Calculated properties

[PBEsol+DMFT] Ni2Zn3Ge (nickel zinc germanide) [Fd-3m], Pt-on-Ni substitution, 1 out of 8: maximum dynamically screened moment of a d shell in the paramagnetic state = 0.041 μB, maximum short-time (τ = 0) d-shell moment = 0.925 μB
[PBEsol+DMFT] B20 GeRu [P2_13]: maximum dynamically screened moment of a d shell in the paramagnetic state = 0.081 μB, maximum short-time (τ = 0) d-shell moment = 1.461 μB
[PBEsol+DMFT] LiZrMn2Se6 (lithium zirconium manganese selenide) [P-3m1]: maximum dynamically screened moment of a d shell in the paramagnetic state = 3.480 μB, maximum short-time (τ = 0) d-shell moment = 3.671 μB
[PBEsol+DMFT] Fe4Te3SeS4 [Cm]: maximum dynamically screened moment of a d shell in the paramagnetic state = 0.455 μB, maximum short-time (τ = 0) d-shell moment = 1.714 μB, quasi-particle mass in units of the bare band mass = 1.365
[PBEsol+DMFT] Ti5MnIr6 intermetallic [Immm], Zr-on-Ti substitution (next to 8 Ir), 1 out of 10: maximum dynamically screened moment of a d shell in the paramagnetic state = 2.588 μB, maximum short-time (τ = 0) d-shell moment = 3.059 μB
[PBEsol+DMFT] ilmenite MgO3Ti, Mn-on-Ti substitution, 1 out of 14: maximum dynamically screened moment of a d shell in the paramagnetic state = 2.965 μB, maximum short-time (τ = 0) d-shell moment = 3.166 μB
[PBEsol+DMFT] Ba2Pd4SnSb3 (barium palladium tin antimonide) [C222], Pt-on-Pd substitution (site 2 of 3), 1 out of 12: maximum dynamically screened moment of a d shell in the paramagnetic state = 0.025 μB, maximum short-time (τ = 0) d-shell moment = 0.669 μB
[PBEsol+DMFT] La2YMn4Sn4 [Immm] (remark: not the ground state): maximum dynamically screened moment of a d shell in the paramagnetic state = 3.696 μB, maximum short-time (τ = 0) d-shell moment = 3.802 μB
[PBEsol+DMFT] As2HfMnO8 [I-4m2], F-on-O substitution (2-fold site), 1 out of 24 (remark: not the ground state): maximum dynamically screened moment of a d shell in the paramagnetic state = 4.865 μB, maximum short-time (τ = 0) d-shell moment = 4.879 μB
[PBEsol+DMFT] (100)-oriented CrCuO3SSr2 surface [P4/nmm], film 5.8 angstroms in thickness: maximum dynamically screened moment of a d shell in the paramagnetic state = 2.912 μB, maximum short-time (τ = 0) d-shell moment = 3.064 μB
[PBEsol+DMFT] VNiGa [I4mm], neutral Ni-on-V antisite, 27-atom cell: maximum dynamically screened moment of a d shell in the paramagnetic state = 0.441 μB, maximum short-time (τ = 0) d-shell moment = 1.954 μB
[PBEsol+DMFT] B2CrGaO6 [R-3], neutral Ga-site vacancy, 40-atom supercell: maximum dynamically screened moment of a d shell in the paramagnetic state = 2.977 μB, maximum short-time (τ = 0) d-shell moment = 3.119 μB